First-principles data

| Formula | Symmetry | System | Theory | Remark | Result |
|---|---|---|---|---|---|
| Sn2SSe3 | P-3m1 | Nb substituting for Sn (next to 6 Se), 8.33% Nb | PBE | doubtful | net spin moment of the cell 0.244 μB; largest spin moment on one atom 0.129 μB |
| Pt1 Si2 Ti1 | Pm | V_Pt⁰ defect (next to 4 Pt and 6 Si), 32-atom simulation cell | PBEsol | - | mean outward shift of the defect site's first shell of neighbours -0.073 Å; largest shift of a host atom 0.201 Å |
| Hf3 S5 Te1 | Cm | sheet, 1 layer thick | PBE+D3(BJ) | doubtful | density of states within about 0.2 eV of the Fermi level 0.112 states/eV per atom |
| Hf2 N4 Zr1 | Fd-3m | - | PBEsol | - | volume 13.1 Å³ per atom |